Calculated properties

DFT-PBEsol gives Li2IrMg (F-43m) a bulk modulus K of 69 GPa.
DFT-PBEsol gives SnRhHf (Pnma) a bulk modulus K of 139 GPa.
MACE-MPA-0 (machine-learned potential) predicts that BiGd4SbN4 (P4/mmm) (lattice fixed to that of Gd4BiSbO4) has a bulk modulus K of 55 GPa.
GFN1-xTB (tight binding) predicts that SnSi5 (R32) (on the lattice of GeSi5) has a bulk modulus K of 96 GPa.